First-principles data

[rev-vdW-DF2] orthorhombic nickel germanide, biaxially strained by -1% in the (010) plane: density of states within about 0.2 eV of the Fermi level = 0.311 states/eV per atom
[LDA] Pb2BiTaO6 (space group Pmm2): hole mass (harmonic mean over directions) = 1.396 m_e
[r2SCAN] Ba3SnTi2O9 (space group Cmmm): calculated smallest direct gap = 2.749 eV
[PBEsol] double perovskite MgLa2ZrO6, -0.75% [100] uniaxial strain: volume = 13 Å³/atom
[GFN1-xTB (tight binding)] InGaPAs (space group P3m1), (0001) biaxial strain, ε∥ = -2.4%, ε⊥ = 0 (remark: without LO-TO splitting): highest zone-center phonon = 345 cm-1
[PBE] Sn4Ge3Si5 (space group Cm): volume = 28 Å³/atom
[PET-OMAD-S (machine-learned potential)] K4PI (space group R-3m) (remark: doubtful: differences from other cells or methods may come from unequal k-meshes, smearings or other settings): bulk modulus = 10 GPa
[HSE06] W2S3Se, sheet (remark: doubtful): electron affinity = 3.4 eV
[PET-OMAD-S+D3(BJ) (machine-learned potential)] Ga3AlAs4 (space group P3m1): volume = 22 Å³/atom
[LDA] Nowotny–Juza lithium zinc phosphide, fixed LiZnAs cell: lowest optical phonon at the zone centre (negative if imaginary) = 203.2 cm⁻¹
[PBEsol] SiGe (space group P3m1), biaxially strained by +1.6% in the (0001) plane: volume = 22 Å³/atom
[PBEsol] BiInGa2O6 (space group P-3m1): lowest optical phonon at the zone centre (negative if imaginary) = 58.79 cm⁻¹